DFT results

Ga3AlP4 (P-43m), Zr on Ga's site, an ordered alloy by DFT-r2SCAN → minimum Zr–P interatomic distance in charge state +1 2.53 Å, off-centre displacement of the Zr atom at charge +1 0.03 Å, minimum Zr–P interatomic distance in charge state 0 2.54 Å, off-centre displacement of the Zr atom at charge 0 0.02 Å, minimum Zr–P interatomic distance in charge state -1 2.54 Å, off-centre displacement of the Zr atom at charge -1 0.02 Å